At the PBEsol on HSE06 geometries level, interstitial H (charge +1; 4.6 Å into the amorphous ZrO2 from the interface; nearest its centre are H at 0.0 Å, O at 1.0 Å and O at 2.2 Å) in a stack of a-ZrO2-coated a-SiO2 (remark: atoms' shifts narrowly missed their lab check; one small model of the interface) shows an initial-state O 1s binding-energy shift caused by the defect (one atom 1.0 Å from the defect's centre) of 1.41 eV, an initial-state O 1s binding-energy shift caused by the defect (one atom 2.2 Å from the defect's centre) of 0.23 eV, an initial-state O 1s binding-energy shift caused by the defect (mean over 2 atoms 2.4 Å from the defect's centre) of 0.20 eV, an initial-state O 1s binding-energy shift caused by the defect (one atom 2.7 Å from the defect's centre) of 0.19 eV, an initial-state Zr 3d binding-energy shift caused by the defect (one atom 2.7 Å from the defect's centre) of 0.30 eV and an initial-state Zr 3d binding-energy shift caused by the defect (one atom 2.8 Å from the defect's centre, the lower in value of 2 sorts there) of 0.20 eV.
At the PBEsol on HSE06 geometries level, a Si dangling bond (backed by three O) with added F (charge 0; 2.6 Å into the amorphous SiO2 from the interface; nearest its centre are F at 0.8 Å, Si at 0.8 Å and O at 2.0 Å) in a stack of atomistic model 4 of SiO2 on the (001) surface of silicon (remark: atoms' shifts narrowly missed their lab check; one small model of the interface) shows an initial-state O 1s binding-energy shift caused by the defect (one atom 4.2 Å from the defect's centre) of 0.06 eV, an initial-state Si 2p binding-energy shift caused by the defect (one atom 4.2 Å from the defect's centre) of -0.06 eV and an initial-state Si 2p binding-energy shift caused by the defect (one atom 4.4 Å from the defect's centre) of -0.05 eV.
According to PBEsol on HSE06 geometries, Hf on Zn's site with added H (charge +3; 3.5 Å into the amorphous InGaZn4O7 from the interface; nearest its centre are H at 1.5 Å, Hf at 1.5 Å and O at 1.9 Å) in a stack of amorphous HfO2 on amorphous InGaZn4O7 (remark: atoms' shifts narrowly missed their lab check; one small model of the interface; includes a wider rearrangement of the stack) has an initial-state O 1s binding-energy shift caused by the defect (one atom 3.5 Å from the defect's centre) of 0.19 eV, an initial-state Ga 2p binding-energy shift caused by the defect (one atom 3.5 Å from the defect's centre) of 0.19 eV, an initial-state Zn 2p binding-energy shift caused by the defect (one atom 3.7 Å from the defect's centre) of 0.45 eV, an initial-state Zn 2p binding-energy shift caused by the defect (one atom 4.2 Å from the defect's centre) of 0.28 eV and an initial-state O 1s binding-energy shift caused by the defect (one atom 4.4 Å from the defect's centre) of 0.39 eV.
According to PBEsol on HSE06+D3(BJ) geometries, an O dangling bond (backed by one Al) (charge -1; 1.7 Å into the amorphous Al2O3 from the interface; nearest its centre are O at 0.0 Å, H at 1.0 Å and Al at 1.8 Å) in a stack of monolayer WSe2 capped with amorphous Al2O3 (remark: atoms' shifts narrowly missed their lab check; one small model of the interface; includes a wider rearrangement of the stack; a bond of the stack has broken; the defect has rebonded away from its first site) has an initial-state O 1s binding-energy shift caused by the defect (one atom 2.7 Å from the defect's centre, the highest in value of 3 sorts there) of 1.06 eV, an initial-state O 1s binding-energy shift caused by the defect (one atom 2.9 Å from the defect's centre, the lower in value of 2 sorts there) of -2.91 eV, an initial-state O 1s binding-energy shift caused by the defect (one atom 2.9 Å from the defect's centre, the higher in value of 2 sorts there) of -0.01 eV, an initial-state O 1s binding-energy shift caused by the defect (one atom 3.2 Å from the defect's centre) of -0.11 eV, an initial-state Al 2p binding-energy shift caused by the defect (one atom 3.3 Å from the defect's centre, the lower in value of 2 sorts there) of -1.10 eV and an initial-state Al 2p binding-energy shift caused by the defect (one atom 3.3 Å from the defect's centre, the higher in value of 2 sorts there) of -0.19 eV.
At the PBEsol on HSE06 geometries level, interstitial O (charge -2; 0.8 Å into the amorphous In3GaZn2O8 from the interface; nearest its centre are O at 0.0 Å, Zn at 2.0 Å and Zn at 2.0 Å) in a stack of a-HfO2-coated a-In3GaZn2O8 (remark: atoms' shifts narrowly missed their lab check; one small model of the interface; includes a wider rearrangement of the stack) shows an initial-state O 1s binding-energy shift caused by the defect (one atom 2.8 Å from the defect's centre) of -0.40 eV, an initial-state Zn 2p binding-energy shift caused by the defect (one atom 3.0 Å from the defect's centre) of -0.25 eV, an initial-state O 1s binding-energy shift caused by the defect (one atom 3.0 Å from the defect's centre) of -0.18 eV, an initial-state O 1s binding-energy shift caused by the defect (one atom 3.1 Å from the defect's centre, the lower in value of 2 sorts there) of -0.24 eV, an initial-state O 1s binding-energy shift caused by the defect (one atom 3.1 Å from the defect's centre, the higher in value of 2 sorts there) of -0.17 eV and an initial-state O 1s binding-energy shift caused by the defect (mean over 2 atoms 3.2 Å from the defect's centre) of -0.24 eV.
According to PBEsol on HSE06 geometries, an O vacancy (charge +2; 5.2 Å into the amorphous In3GaZn2O8 from the interface; nearest its centre are Zn at 1.7 Å, O at 1.8 Å and Zn at 2.1 Å) in a stack of a-Al2O3-coated a-In3GaZn2O8 (remark: atoms' shifts narrowly missed their lab check; one small model of the interface; includes a wider rearrangement of the stack) has an initial-state O 1s binding-energy shift caused by the defect (one atom 3.2 Å from the defect's centre, the higher in value of 2 sorts there) of 0.38 eV, an initial-state O 1s binding-energy shift caused by the defect (one atom 3.5 Å from the defect's centre) of 0.24 eV, an initial-state Ga 2p binding-energy shift caused by the defect (one atom 3.5 Å from the defect's centre) of 0.29 eV, an initial-state O 1s binding-energy shift caused by the defect (one atom 3.6 Å from the defect's centre) of 0.40 eV and an initial-state Zn 2p binding-energy shift caused by the defect (one atom 3.6 Å from the defect's centre) of 0.41 eV.
According to PBEsol on HSE06 geometries, a Si dangling bond (backed by three Si) (charge -1; 0.2 Å into the Si from the Si/SiO2 interface at the channel's upper face; nearest its centre are Si at 0.0 Å, Si at 2.4 Å and Si at 2.4 Å) in a stack of Hf0.5Zr0.5O2/SiO2/Si(001) (remark: atoms' shifts narrowly missed their lab check; one small model of the interface) has an initial-state O 1s binding-energy shift caused by the defect (one atom 4.4 Å from the defect's centre) of -0.21 eV.
At the PBEsol on r2SCAN geometries level, O on N's site (1.2 Å into the electrode from the electrode's outer plane that the polarization points towards; nearest its centre are O at 0.0 Å, Ti at 2.1 Å and Ti at 2.1 Å) in a stack of orthorhombic Hf0.5Zr0.5O2 between TiN(111) electrodes (remark: atoms' shifts narrowly missed their lab check; one small model of the interface; the stack's own moments are left out) shows an initial-state O 1s binding-energy shift caused by the defect (one atom 3.0 Å from the defect's centre) of 0.01 eV and an initial-state O 1s binding-energy shift caused by the defect (one atom 3.1 Å from the defect's centre) of 0.05 eV.
According to PBEsol on HSE06 geometries, a Si dangling bond (backed by two Ge and one O) with added CH3 (charge 0; 1.1 Å into the amorphous SiO2 from the Si0.75Ge0.25/SiO2 interface at the channel's lower face; nearest its centre are C at 0.1 Å, H at 1.1 Å and H at 1.2 Å) in a stack of HfO2/SiO2 on Si0.75Ge0.25(001) strained to Si (remark: atoms' shifts narrowly missed their lab check; one small model of the interface; the alloy is an ordered stand-in) has an initial-state O 1s binding-energy shift caused by the defect (one atom 4.2 Å from the defect's centre) of 0.02 eV, an initial-state Si 2p binding-energy shift caused by the defect (one atom 4.2 Å from the defect's centre) of -0.06 eV, an initial-state O 1s binding-energy shift caused by the defect (one atom 4.3 Å from the defect's centre) of 0.03 eV, an initial-state O 1s binding-energy shift caused by the defect (one atom 4.4 Å from the defect's centre) of 0.01 eV, an initial-state Si 2p binding-energy shift caused by the defect (mean over 2 atoms 4.4 Å from the defect's centre) of 0.01 eV and an initial-state Hf 4f binding-energy shift caused by the defect (one atom 4.4 Å from the defect's centre) of 0.03 eV.
According to PBEsol on HSE06 geometries, interstitial C (charge +2; 1.6 Å into the amorphous SiO2 from the interface; nearest its centre are C at 0.0 Å, O at 1.1 Å and C at 1.3 Å) in a stack of SiO2/4H-SiC(1-100) (remark: atoms' shifts narrowly missed their lab check; one small model of the interface; includes a wider rearrangement of the stack; atoms move off their sites) has an initial-state O 1s binding-energy shift caused by the defect (mean over 2 atoms 2.9 Å from the defect's centre, the 2nd highest in value of 3 sorts there) of 0.79 eV, an initial-state O 1s binding-energy shift caused by the defect (one atom 2.9 Å from the defect's centre, the highest in value of 3 sorts there) of 0.83 eV, an initial-state Si 2p binding-energy shift caused by the defect (one atom 3.0 Å from the defect's centre) of 0.74 eV, an initial-state O 1s binding-energy shift caused by the defect (one atom 3.2 Å from the defect's centre) of 0.64 eV, an initial-state Si 2p binding-energy shift caused by the defect (one atom 3.3 Å from the defect's centre) of 1.09 eV and an initial-state O 1s binding-energy shift caused by the defect (one atom 3.4 Å from the defect's centre) of 0.51 eV.
At the PBEsol on HSE06 geometries level, an O vacancy (charge -2; 1.8 Å into the amorphous Al2O3 from the interface at the C face (000-1) of 4H-SiC; nearest its centre are Al at 1.2 Å, Al at 1.8 Å and Al at 2.0 Å) in a stack of Al2O3/4H-SiC(0001) (remark: atoms' shifts narrowly missed their lab check; one small model of the interface) shows an initial-state O 1s binding-energy shift caused by the defect (one atom 2.7 Å from the defect's centre) of -0.71 eV, an initial-state C 1s binding-energy shift caused by the defect (one atom 2.9 Å from the defect's centre) of -0.88 eV, an initial-state Al 2p binding-energy shift caused by the defect (one atom 2.9 Å from the defect's centre) of -0.62 eV, an initial-state O 1s binding-energy shift caused by the defect (one atom 3.0 Å from the defect's centre) of -1.13 eV, an initial-state Al 2p binding-energy shift caused by the defect (one atom 3.0 Å from the defect's centre) of -0.78 eV and an initial-state O 1s binding-energy shift caused by the defect (one atom 3.2 Å from the defect's centre) of -1.20 eV.
At the PBEsol on HSE06 geometries level, interstitial H (charge +1; 4.5 Å into the amorphous Al2O3 from the interface; nearest its centre are H at 0.0 Å, O at 1.0 Å and O at 1.8 Å) in a stack of amorphous Al2O3 on β-Ga2O3(-201) (remark: atoms' shifts narrowly missed their lab check; one small model of the interface; the glass has partly ordered; includes a wider rearrangement of the stack) shows an initial-state O 1s binding-energy shift caused by the defect (one atom 1.0 Å from the defect's centre) of 0.97 eV, an initial-state O 1s binding-energy shift caused by the defect (one atom 1.8 Å from the defect's centre) of 0.27 eV, an initial-state Al 2p binding-energy shift caused by the defect (one atom 2.3 Å from the defect's centre) of 0.47 eV, an initial-state Al 2p binding-energy shift caused by the defect (one atom 2.4 Å from the defect's centre) of 0.39 eV, an initial-state O 1s binding-energy shift caused by the defect (one atom 2.4 Å from the defect's centre) of 0.05 eV and an initial-state Al 2p binding-energy shift caused by the defect (one atom 2.6 Å from the defect's centre) of 0.50 eV.